Computed values

When a freestanding sheet of PtSSe is calculated with DFT-PBE, the computed smallest direct gap is 1.676 eV. When ordered Hf0.5Zr0.5GeO4 [Pmmm] (+1% biaxial strain parallel to (001)) is calculated with PET-OMAD-S+D3(BJ) (machine-learned potential), the energy relative to the unstrained cell is 3.785 meV/atom and the mean in-plane stress, positive in tension is 5.399 GPa. We ran DFT-PBEsol on CuCrOS [Pm] (under +1.2% shear between [010] and [100]) (remark: doubtful: the cell may not be fully relaxed) and found that its shortest distance from S to its first shell of neighbours is 2.277 Å and its longest distance from S to its first shell of neighbours is 2.676 Å. We ran DFT-PBE on SrAl2TiO6 [Imm2] (-2% biaxial strain in the (010) plane) and found that its lattice constant a is 5.326 Å, its lattice constant b is 7.660 Å, its lattice constant c is 5.046 Å, its density is 4.604 g/cm³, its mean distance to the nearest neighbour is 1.908 Å and its shortest distance from Sr to its first shell of neighbours is 2.258 Å.